DFT results

Compound; Space group; System; Method; Remark; Result
Ni-site Al at the (101) twin boundary in NiSi (MnP structure type); -; substituting on the most open Ni site, one solute atom per 1.01 nm²; r2SCAN; "not checked against measurements; the solute relaxes over 1 Å off that site"; segregation energy relative to a substitutional site in bulk NiSi (negative = favorable segregation) -1.74 eV
substitutional N at a site 0.7 Å below the Ru(10-10) surface; -; N relaxes off the site; rev-vdW-DF2; "this method missed its lab check on pure metals; metastable, as the impurity lies lower away from the site"; "energy change on replacing one ruthenium atom with nitrogen drawn from gaseous NH3 less 3/2 H2, the removed atom going to solid ruthenium 1.74 eV; segregation energy relative to the equivalent site 4.6 Å below the surface (negative if this site is favored) -2.30 eV"
gas-phase ion-pair formation e⁻ + ZnEt(SiMe3) → Zn(SiMe3)⁺ + C2H5⁻ + e⁻; -; -; PBE0-D3(BJ)//ωB97X-D3(BJ); not checked against measurements; reaction threshold energy from thermochemistry at 0 K 8.87 eV
cubic scandium trialuminide; Pm-3m; randomly distributed N interstitials, 2.9 per 100 lattice sites, atoms at rest, averaged over directions; r2SCAN + Kubo-Greenwood on PBEsol geometries; "not checked against measurements; over 15% unsure, as the sampled cells differ"; "residual resistivity ρ_0 43.7 uOhm cm; ρ_res/c (c = defect concentration) 15 μΩ cm per % of sites"
gaseous RhF2(NH2); -; name: amidodifluororhodium; B2GP-PLYP-D3(BJ)//ωB97X-D3(BJ); "not checked against measurements; a ground state's spin is unsure"; "vertical IP 10.22 eV; adiabatic ionization potential 9.88 eV; vertical EA 2.23 eV; adiabatic electron affinity EA_ad 2.69 eV"
a-InGaZnO (In:Ga:Zn = 2:1:1); -; "O atom (bonded to 2 In, 1 Ga and 1 Zn; 3.46 Å from the defect) at an O vacancy (charge +2; the missing O was bonded to 1 In and 2 Ga; nearest metals In at 2.1 Å, Ga at 2.6 Å, Ga at 2.7 Å, Zn at 3.2 Å and In at 3.3 Å)"; r2SCAN; "such values missed their lab check; a learned potential made the glass"; "C_Q (e²qQ/h) of ¹⁷O -2.54 MHz; EFG asymmetry parameter η 0.41"
bond scission of adsorbed COOH that gives CO* and OH* on the Si-terminated (111) surface of NiSi2; -; -; r2SCAN+rVV10//rev-vdW-DF2; not checked against measurements; ΔE of reaction with adsorbates at infinite separation -0.43 eV
Si(100)-(2×1) with two H per dimer, one on each dimer atom; -; "reaction Si-H* + MoO2Cl2 → Si-MoO2Cl* + HCl at a full inhibitor layer of butylphosphonic acid (bound by BuPO3H2 + H* → PC4H10O3* + H2; 5.1 per nm²), less one molecule per cell,, 1.18 nm² cell, gas at 10 Pa"; transition-state theory on HSE06-D3(BJ)//r2SCAN+rVV10; "not checked against measurements; a higher saddle may lie on the way; from a constrained structure, not a true saddle; the separated products may be too high; the true top may be higher; with estimated vibrations"; "log10 of the net rate per site in s⁻¹ at 250 °C, ignoring competing reactions -19.0; log10 of the net rate per site in s⁻¹ at 400 °C, ignoring competing reactions -14.7; log10 of the net rate per site in s⁻¹ at 550 °C, ignoring competing reactions -11.9"
polar orthorhombic (Pca21) HfO2 with Gd on 3.12% of the cation sites and Ta on 3.12% of the cation sites; -; stress-free, one quasi-random Hf30GdTaO64 cell, single domain, axis 1 the long one and 3 along the polarization as counted from fluorite; LDA; not checked against measurements; "d33 -2.7 pm/V; d31 -1.6 pm/V; d32 -1.8 pm/V; d15 -1.6 pm/V; d24 7.7 pm/V; substrate-clamped piezoelectric response d33,f along c -3.84 pm/V"
α-AlF3(01-12), five-coordinated site; -; reaction Al* + 3 F* + 2 CH4(g) → Al vacancy + AlF(CH3)2(g) + 2 HF(g) at a top Al atom (originally bonded to 5 F), 1.92 nm² cell; HSE06-D3(BJ)//r2SCAN+rVV10; r2SCAN+rVV10 missed its lab check on which materials etch; overall reaction energy per removed atom 8.77 eV
O vacancy with added H near the amorphous HfO2/amorphous In2O3 interface; -; 5.4 Å into the amorphous HfO2 from interface 1; HSE06; "one site in one model; the passivant doesn't stay bonded at the defect"; "net spin polarization N↑ − N↓ in charge state +3 0.00 μB; length of the shortest bond formed by the H atom, with O, charge state +3 0.970 Å; IAO atomic charge of H for the defect in charge state +3 0.39 e"
a-InGaZnO (In:Ga:Zn = 1:3:2); -; Ga atom (bonded to 4 O at 1.83 to 1.86 Å) (the lower in coupling of 2 such), defect-free, quenched sample 2; HSE06 on r2SCAN geometries; "such values missed their lab check; a learned potential made the glass"; ⁷¹Ga QCC (C_Q) -6.9 MHz
orthorhombic disilicon dinitride oxide; Cmc2_1; O–vacancy complex (ON–VN), charge -2; r2SCAN; such values missed their lab check; "O 1s E_B(defective) − E_B(pristine) in the initial-state picture for an atom 0.6 Å from the defect centre -2.47 eV; O 1s E_B(defective) − E_B(pristine) in the initial-state picture for an atom 2.6 Å from the defect centre -1.71 eV; N 1s E_B(defective) − E_B(pristine) in the initial-state picture for an atom 2.6 Å from the defect centre -1.95 eV; O 1s E_B(defective) − E_B(pristine) in the initial-state picture for an atom 2.7 Å from the defect centre -1.48 eV; N 1s E_B(defective) − E_B(pristine) in the initial-state picture for an atom 2.7 Å from the defect centre -2.06 eV; N 1s E_B(defective) − E_B(pristine) in the initial-state picture for an atom 3.0 Å from the defect centre -1.18 eV"
Ir(C2H4)2Cp adsorbed on Si-terminated IrSi(011) (axes b < a < c); -; -; rev-vdW-DF2; "this method missed its lab check; an adsorbed state has a lower form, perhaps behind a barrier"; "formation energy (against Ir(C2H4)2Cp(g)) -1.14 eV; formation energy referenced to solid Ir and gas-phase CH4 and H2 9.65 eV"
Si-terminated MoSi2(10-11) slab (hexagonal bulk structure) with NO adsorbed; -; -; RPBE//rev-vdW-DF2; "the same calculation in rev-vdW-DF2 missed its lab check; some starts fell apart, so it may be short-lived"; "adsorption energy (negative values indicate binding) -1.57 eV; formation energy (gas-phase references: NH3, H2O, H2) 2.53 eV"
metal-insulator-metal stack (monoclinic HfO2(010), Mo(110) electrodes, O excess of 5.6 atoms/nm²); -; model's 7 O atoms bonded to three Mo and one Hf in the monoclinic HfO2(010) in a stack; PBEsol on r2SCAN geometries; "atoms' shifts narrowly missed their lab check; one small model of the interface; the shift's zero is unsure by a few tenths of an eV"; "average oxygen 1s binding-energy shift without final-state effects, measured from the mean line position in monoclinic HfO2(010) at a distance of 3 to 5.5 Å from the metal 0.71 eV; minimum initial-state (IS) core-level shift ΔE_IS of O 1s, with the mean binding energy 3 to 5.5 Å away from the metal in monoclinic HfO2(010) taken as zero 0.61 eV; O 1s initial-state CLS, maximum (ref. mean line in m-HfO2(010), 3–5.5 Å from metal) 0.83 eV"
a-InGaZnO (In:Ga:Zn = 1:1:4); -; "Zn atom (neighbours O at 1.94, 1.99 and 2.01 Å; H at 1.67 Å; nearest metal Zn at 2.76 Å; 1.67 Å from the defect) at interstitial H (charge -1; as H on metal; nearest metals Zn at 1.7 Å, Zn at 1.7 Å, In at 2.8 Å, Ga at 3.0 Å and Zn at 3.4 Å)"; r2SCAN; "such values missed their lab check; a learned potential made the glass; usually not the lowest form at this charge; the sign means little, as η is near 1"; "zinc-67 quadrupolar coupling C_Q 9.9 MHz; EFG asymmetry parameter η 0.97"
*TiNI3 → *TiNI2 + *I on the N/Ti-terminated TiN(100) facet; -; -; harmonic transition-state theory on RPBE//rev-vdW-DF2; -; "log10(k_1/s⁻¹), forward step, T = 200 °C 9.9; log10(k_1/s⁻¹), forward step, T = 300 °C 10.4; log10(k_1/s⁻¹), forward step, T = 400 °C 10.7; log10 of the reverse rate coefficient in s⁻¹ per surface site at 300 °C, for unit coverages of the reacting species 8.2"
gas-phase dissociation Ta(OEt) → Ta + OEt; -; -; CCSD(T)//ωB97X-D3(BJ); "not checked against measurements; includes a large, rough spin-orbit shift; spin-contaminated; an atom's spin-orbit lowering may be too small; a structure keeps a stray imaginary mode"; 0 K bond dissociation energy 4.45 eV
amorphous Al2O3 surface bearing 7.2 OH groups per nm²; -; "reaction C3H9OSi* + H2 → C3H10OSi + H* at a full inhibitor layer of chlorotrimethylsilane (bound by SiMe3Cl + H* → SiC3H9* + HCl; 2.7 per nm²), 1.11 nm² cell"; rev-vdW-DF2//r2SCAN+rVV10; "r2SCAN+rVV10 missed its lab check on layers' densities and losses; one patch of a glass that a learned potential made; the slab has a lower form"; "reaction barrier from the adsorbed state 1.75 eV; apparent activation energy relative to the separated reactants 1.66 eV"
baddeleyite-type hafnia; -; B in an interstitial position (B_i), charge +1; r2SCAN; such values missed their lab check; "initial-state O 1s core-level binding-energy shift relative to the perfect crystal, averaged over 2 atoms 1.4 Å from the defect center 1.70 eV; O 1s E_B(defective) − E_B(pristine) in the initial-state picture for an atom 2.5 Å from the defect centre 0.05 eV; initial-state ΔE_B(O 1s), defective minus perfect crystal, for a single atom 2.6 Å from the defect centre (lower signed value of 2 site types there) 0.10 eV; O 1s BE(defective) − BE(pristine), initial state only, single atom, higher-valued of 2 kinds of site at 2.6 Å from the defect centre 0.35 eV; O 1s E_B(defective) − E_B(pristine) in the initial-state picture for an atom 2.7 Å from the defect centre 0.19 eV; O 1s E_B(defective) − E_B(pristine) in the initial-state picture for an atom 2.9 Å from the defect centre 0.05 eV"
β-Si3N4(0001) surface terminated with 6.0 OH nm⁻² and 6.0 NH nm⁻²; -; pyridine adsorbed, 1.50 nm² cell; r2SCAN+rVV10; the slab has a lower form; "minimum N(molecule)–H(surface) distance 1.60 Å; net Bader charge of the adsorbed molecule 0.09 e"
tetragonal (P42/nmc) Hf0.5Zr0.5O2 with Mg on 3.12% of the cation sites and compensating vacancies on 1.56% of the O sites; -; clamped to the polar phase's (111) plane at +2% biaxial strain, in its own lowest orientation, one quasi-random Zr16Hf15MgO63 cell; r2SCAN+rVV10; the tetragonal cell is distorted, and is tetragonal only on average; "ECN of Mg 5.0; average first-shell bond length of Mg 2.072 Å; ECN of Hf 6.5; average first-shell bond length of Hf 2.131 Å; ECN of Zr 6.4; average first-shell bond length of Zr 2.143 Å"
orthorhombic Ir4MgBa2Ge4; Cmcm; r2SCAN structure, axes b < a < c; r2SCAN with spin–orbit coupling + Boltzmann transport with a constant mean free path; not checked against measurements; "orbital magnetoresistance with the field perpendicular to the current (three-axis average, field × mean free path = 100 T nm) 3.7 %; orbital magnetoresistance with the field perpendicular to the current (three-axis average, field × mean free path = 1000 T nm) 110 %; ordinary (orbital) longitudinal magnetoresistance averaged over three axes at a field–mean-free-path product of 100 T nm 1.2 %; ordinary (orbital) longitudinal magnetoresistance averaged over three axes at a field–mean-free-path product of 1000 T nm 19 %"